Within r²SCAN, Mg3Zn2Sn (P4/mmm) is found to have a reflectance (λ = 450 nm) of 80 %, a reflectance (λ = 550 nm) of 72 %, a reflectance (λ = 633 nm) of 77 % and a reflectance (λ = 650 nm) of 80 %.
Within r²SCAN, Pd5ZnSe (P4/mmm) is found to have a reflectance (λ = 450 nm) of 59 %, a reflectance (λ = 550 nm) of 62 %, a reflectance (λ = 633 nm) of 65 % and a reflectance (λ = 650 nm) of 66 %.
Within r2SCAN+U, GaV2O4 (I41/amd) is found to have a reflectance (λ = 450 nm) of 15 %, a reflectance (λ = 550 nm) of 13 %, a reflectance (λ = 633 nm) of 12 % and a reflectance (λ = 650 nm) of 11 %.
Within r²SCAN, La3Ag2Au9 (Immm) is found to have a reflectance (λ = 450 nm) of 42 %, a reflectance (λ = 550 nm) of 51 %, a reflectance (λ = 633 nm) of 59 % and a reflectance (λ = 650 nm) of 61 %.
Within r²SCAN, Sr2Au4In2Al (I4/mmm) is found to have a reflectance (λ = 450 nm) of 58 %, a reflectance (λ = 550 nm) of 63 %, a reflectance (λ = 633 nm) of 72 % and a reflectance (λ = 650 nm) of 72 %.
Within r²SCAN, Nb6Ru5Pt (C2/m) is found to have a reflectance (λ = 450 nm) of 61 %, a reflectance (λ = 550 nm) of 62 %, a reflectance (λ = 633 nm) of 62 % and a reflectance (λ = 650 nm) of 62 %.
Within r²SCAN, TmPd2Si (Pnma) is found to have a reflectance (λ = 450 nm) of 48 %, a reflectance (λ = 550 nm) of 52 %, a reflectance (λ = 633 nm) of 52 % and a reflectance (λ = 650 nm) of 51 %.
Y3BiP2 (P-3m1) was studied in r2SCAN+rVV10, where its reflectance (λ = 450 nm) equals 35 %, its reflectance (λ = 550 nm) equals 39 %, its reflectance (λ = 633 nm) equals 40 % and its reflectance (λ = 650 nm) equals 41 %.
CaMg3Ni (Cmmm) was studied in r²SCAN, where its reflectance (λ = 450 nm) equals 67 %, its reflectance (λ = 550 nm) equals 68 %, its reflectance (λ = 633 nm) equals 69 % and its reflectance (λ = 650 nm) equals 68 %.
TaTeS (P21/m) was studied in r2SCAN+rVV10, where its reflectance (λ = 450 nm) equals 30 %, its reflectance (λ = 550 nm) equals 33 %, its reflectance (λ = 633 nm) equals 37 % and its reflectance (λ = 650 nm) equals 38 %.
Within r2SCAN+rVV10, BiSbAs (C2/m) is found to have a reflectance (λ = 450 nm) of 69 %, a reflectance (λ = 550 nm) of 62 %, a reflectance (λ = 633 nm) of 62 % and a reflectance (λ = 650 nm) of 62 %.
Within r²SCAN, TaVNi (Amm2) is found to have a reflectance (λ = 450 nm) of 59 %, a reflectance (λ = 550 nm) of 57 %, a reflectance (λ = 633 nm) of 61 % and a reflectance (λ = 650 nm) of 62 %.
Ir2CuZn3 (Cmmm) was studied in r²SCAN, where its reflectance (λ = 450 nm) equals 52 %, its reflectance (λ = 550 nm) equals 55 %, its reflectance (λ = 633 nm) equals 57 % and its reflectance (λ = 650 nm) equals 58 %.
Within r²SCAN, LaMg4Ag (P-62m) is found to have a reflectance (λ = 450 nm) of 57 %, a reflectance (λ = 550 nm) of 67 %, a reflectance (λ = 633 nm) of 67 % and a reflectance (λ = 650 nm) of 68 %.
Ba2AgZn6Ga (C2/m) was studied in r²SCAN, where its reflectance (λ = 450 nm) equals 57 %, its reflectance (λ = 550 nm) equals 58 %, its reflectance (λ = 633 nm) equals 61 % and its reflectance (λ = 650 nm) equals 61 %.
Within r²SCAN, HfNi2ZnSb2 (I-42d) is found to have a reflectance (λ = 450 nm) of 48 %, a reflectance (λ = 550 nm) of 49 %, a reflectance (λ = 633 nm) of 47 % and a reflectance (λ = 650 nm) of 48 %.
Sc3OsO (Cmcm) was studied in r²SCAN, where its reflectance (λ = 450 nm) equals 49 %, its reflectance (λ = 550 nm) equals 45 %, its reflectance (λ = 633 nm) equals 45 % and its reflectance (λ = 650 nm) equals 46 %.
Within r²SCAN, MgCo4Ga11 (P2/m) is found to have a reflectance (λ = 450 nm) of 50 %, a reflectance (λ = 550 nm) of 49 %, a reflectance (λ = 633 nm) of 48 % and a reflectance (λ = 650 nm) of 48 %.
Hf4NbIr3 (I4/mmm) was studied in r²SCAN, where its reflectance (λ = 450 nm) equals 56 %, its reflectance (λ = 550 nm) equals 59 %, its reflectance (λ = 633 nm) equals 56 % and its reflectance (λ = 650 nm) equals 56 %.
Ca2AuGa7 (P-4m2) was studied in r²SCAN, where its reflectance (λ = 450 nm) equals 62 %, its reflectance (λ = 550 nm) equals 60 %, its reflectance (λ = 633 nm) equals 59 % and its reflectance (λ = 650 nm) equals 59 %.
Within r²SCAN, Sr2Rh7P6 (P-421m) is found to have a reflectance (λ = 450 nm) of 50 %, a reflectance (λ = 550 nm) of 51 %, a reflectance (λ = 633 nm) of 51 % and a reflectance (λ = 650 nm) of 51 %.
Within r²SCAN, VCoAs (F-43m) is found to have a reflectance (λ = 450 nm) of 51 %, a reflectance (λ = 550 nm) of 48 %, a reflectance (λ = 633 nm) of 46 % and a reflectance (λ = 650 nm) of 46 %.
Y4CBi2 (I4/mmm) was studied in r2SCAN+rVV10, where its reflectance (λ = 450 nm) equals 39 %, its reflectance (λ = 550 nm) equals 32 %, its reflectance (λ = 633 nm) equals 26 % and its reflectance (λ = 650 nm) equals 25 %.
Within r²SCAN, Cu9Ag (Pmmm) is found to have a reflectance (λ = 450 nm) of 58 %, a reflectance (λ = 550 nm) of 67 %, a reflectance (λ = 633 nm) of 72 % and a reflectance (λ = 650 nm) of 74 %.
Within r²SCAN, Mg3Ag12Al (P4/mmm) is found to have a reflectance (λ = 450 nm) of 55 %, a reflectance (λ = 550 nm) of 79 %, a reflectance (λ = 633 nm) of 94 % and a reflectance (λ = 650 nm) of 95 %.
BaMgAlSn2 (I-4m2) was studied in r²SCAN, where its reflectance (λ = 450 nm) equals 57 %, its reflectance (λ = 550 nm) equals 55 %, its reflectance (λ = 633 nm) equals 52 % and its reflectance (λ = 650 nm) equals 50 %.
Within r²SCAN, Sc6Ru5As (Immm) is found to have a reflectance (λ = 450 nm) of 43 %, a reflectance (λ = 550 nm) of 46 %, a reflectance (λ = 633 nm) of 47 % and a reflectance (λ = 650 nm) of 48 %.
Within r²SCAN, AuSc5Se4 (I4/m) is found to have a reflectance (λ = 450 nm) of 37 %, a reflectance (λ = 550 nm) of 44 %, a reflectance (λ = 633 nm) of 48 % and a reflectance (λ = 650 nm) of 50 %.
Within r²SCAN, La4Ni2Zn3 (P2/m) is found to have a reflectance (λ = 450 nm) of 56 %, a reflectance (λ = 550 nm) of 58 %, a reflectance (λ = 633 nm) of 58 % and a reflectance (λ = 650 nm) of 58 %.
Ba2Pd6SnAs (R-3m) was studied in r²SCAN, where its reflectance (λ = 450 nm) equals 50 %, its reflectance (λ = 550 nm) equals 49 %, its reflectance (λ = 633 nm) equals 49 % and its reflectance (λ = 650 nm) equals 49 %.
Sc2HfRh3Ge3 (Amm2) was studied in r²SCAN, where its reflectance (λ = 450 nm) equals 48 %, its reflectance (λ = 550 nm) equals 45 %, its reflectance (λ = 633 nm) equals 47 % and its reflectance (λ = 650 nm) equals 47 %.
Fe3Ru (P4/mmm) was studied in r²SCAN, where its reflectance (λ = 450 nm) equals 55 %, its reflectance (λ = 550 nm) equals 56 %, its reflectance (λ = 633 nm) equals 58 % and its reflectance (λ = 650 nm) equals 58 %.